Computed values

Crystal, Symmetry, Case, Method, Result
Cu2ZnGeS3Te, #1, "P1 ordered phase, 42% dissimilar pairs", PET-OMat-S (machine-learned potential), Hill shear modulus 29.06 GPa; E_VRH 75.47 GPa; highest phonon frequency at q = 0 for the cell used in the calculation 343.3 cm^-1; total-energy difference E − E(ordered Cm) 5.560 meV per atom; VRH Poisson's ratio 0.299; longitudinal acoustic velocity (polycrystalline average) 4.583 km s⁻¹
Ti3Mo2Cu, P-3m1, -, MACE-MPA-0 (machine-learned potential), Hill shear modulus 47.31 GPa; E_VRH 127.8 GPa; stiffness matrix element C11 199.4 GPa; stiffness matrix element C12 123.2 GPa; stiffness matrix element C13 101.1 GPa; stiffness matrix element C33 238.1 GPa
Cs2CdS2, Ibam, -, SevenNet-0+D3(BJ) (machine-learned potential), Hill shear modulus 7.31 GPa; E_VRH 19.70 GPa; VRH Poisson's ratio 0.347; longitudinal acoustic velocity (polycrystalline average) 2.693 km s⁻¹; isotropic aggregate VS 1.303 km s⁻¹; θD from the mean sound velocity 134.4 K
BiAsSe2Te, #166, -, PET-OMat-S+D3(BJ) (machine-learned potential), Hill shear modulus 23.44 GPa; E_VRH 57.81 GPa; stiffness matrix element C11 84.11 GPa; stiffness matrix element C12 20.58 GPa; stiffness matrix element C13 22.55 GPa; stiffness matrix element C33 42.02 GPa